First-principles data

Calculations on YPt7Sb2P2 (I4/mmm) with r2SCAN yield a mean atoms-in-molecules (AIM) charge on Y of 1.79 e, a mean atoms-in-molecules (AIM) charge on Pt of -0.53 e, a mean atoms-in-molecules (AIM) charge on Sb of 0.66 e and a mean atoms-in-molecules (AIM) charge on P of 0.30 e. Calculations on BaSrRh₂N₂ (P-4m2) with r2SCAN yield an electronic density of states at the Fermi level N(E_F) of 0.36 per eV per atom. With r2SCAN+rVV10, we obtain for C₁₄H₁₀Cl₂N₄ (C2/c) a Cl 3p orbital occupancy per atom of 5.0 and a Cl 3p-band center vs. VBM (occupied states) of -4.05 eV. With r2SCAN, we obtain for SrYRh₂In₄ (Amm2) a mean atoms-in-molecules (AIM) charge on Sr of 1.30 e, a mean atoms-in-molecules (AIM) charge on Y of 1.67 e, a mean atoms-in-molecules (AIM) charge on Rh of -1.28 e and a mean atoms-in-molecules (AIM) charge on In of -0.10 e.